Calculated properties

Crystal  Symmetry  Case  Theory  Remark  Hf-177 isotropic HFCC [MHz]  ¹⁷⁷Hf dipolar HFC A_dip (A∥ = A_iso + 2A_dip) [MHz]
monoclinic HfO2  P21/c  N on O's site next to interstitial Cu, charge -1, spin 1/2, on the O site with 4 Hf at a mean 2.20 Å, about C1 symmetry, nucleus: Hf with 7 O at 2.07 to 2.29 Å and 1 Cu at 2.68 Å, 2.68 Å from the atom with the most spin  PBEsol on HSE06 geometries  hardly checked against measurements for such a metal; this charge is never the stable one; the orbital term is left out, and may be large; the isotropic part lacks core polarization  34.0  7.69